| formula | system | functional | remark | result |
|---|---|---|---|---|
| MoH2(EtCp)2 adsorbed on Mo(110) precovered with 9.1 NH per nm² | surface cell area 1.75 nm² | RPBE//rev-vdW-DF2 | the same calculation in rev-vdW-DF2 missed its lab check on clean surfaces; the layer rearranges into a higher form than its reference, and a lower one may exist; an adsorbate's ring lies on the surface, and has nearly left its metal; the layer has a lower arrangement that the search missed | Ead (negative = bound) 0.94 eV |
| AlEt3 adsorbed on Ge(100)-(2×1), with one OH and one H on each dimer, and every OH on the same side of the row | molecular adsorption, coverage 0.78 nm⁻² | RPBE-D3//r2SCAN+rVV10 | not checked against measurements; counts from the monomer, though the vapour can be largely dimers; at best metastable, as a reacted form is lower in r2SCAN+rVV10 | energy of adsorption, negative when adsorption is favorable -1.35 eV |
| HCHO adsorbed on Rh(111) precovered with 1.9 (Cp) per nm² | 1.57 nm² cell | RPBE//rev-vdW-DF2 | the same calculation in rev-vdW-DF2 missed its lab check on clean surfaces | Ead (negative = bound) -0.26 eV |
| (CH3)2NNH2 adsorbed at Ru(0001) with 3.1 nm⁻² of pre-adsorbed Me-amd | 1.59 nm² cell, Me-amd: N,N'-dimethylacetamidinate | RPBE//rev-vdW-DF2 | the same calculation in rev-vdW-DF2 missed its lab check on clean surfaces | Ead (negative = bound) 1.66 eV |
| WF6 adsorbed on chlorinated α-Al2O3(0001), with 5.1 terminal Cl and 5.1 bridging OH per nm² | coverage 0.73 per nm², intact | ωB97M-V//r2SCAN+rVV10 | not checked against measurements; at best metastable, as a reacted form is lower in r2SCAN+rVV10 | energy of adsorption, negative when adsorption is favorable -0.25 eV |